DFT results

SevenNet-l3i5 (machine-learned potential) predicts that cubic Hf2SrBaO6 (Fm-3m) has a polycrystalline longitudinal sound velocity of 6.132 km s⁻¹, a transverse sound velocity vt of the polycrystalline aggregate of 3.554 km s⁻¹ and an elastic Debye temperature θD of 481.3 K.

HSE06@PBE predicts that orthorhombic GaB2AsSb2 (Imm2) has a calculated direct band gap of 1.871 eV.

GGA-PBE gives Nd2CuO4-type PdLa2O4 (under an applied pressure of 2 GPa) a lattice parameter a of 4.083 Å, a unit-cell parameter c of 12.54 Å, a mass density of 7.120 g/cc and a mean nearest-neighbour distance of 2.240 Å. In experiments on PdLa2O4 (I4/mmm) at ambient pressure, a = 4.055, c = 12.62 Å (powder) and the density is 7.177 g/cm³ (powder, X-ray).

GGA-PBEsol gives orthorhombic Pd5CuP2As2 (Fmm2) a calculated bandgap energy of 0.00 eV.

GGA-PBEsol predicts that an atomically thin sheet of W3NbS8 (uniaxial ε = +2.4% along the shortest lattice translation) has a calculated bandgap energy of 0.00 eV.

GGA-PBEsol predicts that hexagonal Co2Si (P-62m) has a calculated bandgap energy of 0.00 eV. In experiments on Co2Si (Pnma), the band gap is 0 eV (metallic, no gap).

GGA-PBE predicts that tetragonal NbZrSr2O6 (P4/mmm) has a mass density of 5.409 g/cc, a mean nearest-neighbour distance of 2.215 Å, a lattice parameter a of 4.117 Å, a unit-cell parameter c of 8.249 Å and a Nb-site bond length averaged over the 5 nearest neighbours of 2.042 Å.

GGA-PBE gives A-La2O3 (ε_biax = -1.6% in the (0001) plane) an E_strained − E_unstrained of 6.301 meV per atom and an average in-plane stress (σxx + σyy)/2 (tensile > 0) of -3.838 GPa.